We ran HSE06 on NbCu₂Al [P4mm] and found that its calculated band gap is 0.00 eV.

We ran LDA on Ba₂Au [Fm3̄m] and found that its calculated band gap is 0.00 eV.

We ran PBEsol on In₃P₂ [R3̄m] (lattice parameters set to In₃As₂ values) and found that its calculated band gap is 0.00 eV.

We ran LDA on HfTeS₄ [C2/m] and found that its calculated band gap is 0.84 eV.